Computed values

| formula | case | functional | remark | closest contact with a surface Si atom [angstrom] | total Hirshfeld spin moment of the cluster [μ_B] |
|---|---|---|---|---|---|
| Ir_3 on H-terminated Si(100)-(2×1), one H per dimer atom | lowest form found, including any reaction with the surface | r2SCAN+rVV10 | may include a change of the surface itself; an atom lies within the surface; it reacts with the surface, and a lower structure may well be missing | 2.27 | 0.4 |